crystal  case  functional  remark  Em of the easiest single hop [eV]  E_sol at the saddle point of the easiest hop, referenced to bulk In [eV]
In atom inserted into amorphous WSi2  relaxed from the largest voids, mean over sites  PBEsol on r2SCAN geometries  the same calculation in r2SCAN missed its lab check; a learned potential made the glass; single hops understate the barrier to diffusion  1.04  2.16